compound & space group & system & method & Néel temperature by the fit to orders [K] \\
\hline
Mg$_3$MnTe$_4$ & P$\bar{4}$m2 & transition: Néel & r2SCAN fit to orders, Monte Carlo & 71 \\